Computed values

Cd$_{2}$AlAsS$_{2}$ in R3m by r2SCAN+rVV10 -> modulus of elasticity in shear 22 GPa, E-modulus 58 GPa
Ba$_{3}$Sb$_{2}$ in Pnma by r2SCAN+rVV10 -> modulus of elasticity in shear 14 GPa, E-modulus 36 GPa
Li2Sc3AsS4 in R-3m by DFT-r2SCAN -> modulus of elasticity in shear 37 GPa, E-modulus 92 GPa
NiCO3·5H2O in P-1 by r2SCAN+rVV10 -> modulus of elasticity in shear 17 GPa, E-modulus 42 GPa
NaGaH$_{4}$ in P2$_{1}$/c by DFT-r2SCAN -> modulus of elasticity in shear 20 GPa, E-modulus 50 GPa
Ca$_{2}$LuY$_{2}$Co$_{5}$C$_{5}$ in P4$_{2}$/mmc by DFT-r2SCAN -> modulus of elasticity in shear 60 GPa, E-modulus 153 GPa
Zr$_{2}$(CN$_{2}$)N$_{2}$ in P6$_{3}$/mmc by DFT-r2SCAN -> modulus of elasticity in shear 33 GPa, E-modulus 92 GPa
SiI$_{3}$ in R$\bar{3}$ by DFT-r2SCAN -> modulus of elasticity in shear 3 GPa, E-modulus 7 GPa
Y$_{8}$MnFe$_{4}$Sc$_{2}$GaO$_{24}$ in I4$_{1}$ by DFT-r2SCAN -> modulus of elasticity in shear 65 GPa, E-modulus 170 GPa
Mn$_{3}$AlB in P6$_{3}$/mmc by DFT-r2SCAN -> modulus of elasticity in shear 80 GPa, E-modulus 191 GPa
AgSbSe in P$\bar{1}$ by r2SCAN+rVV10 -> modulus of elasticity in shear 11 GPa, E-modulus 29 GPa
Th2TiWN6 in R3 by DFT-r2SCAN -> modulus of elasticity in shear 76 GPa, E-modulus 201 GPa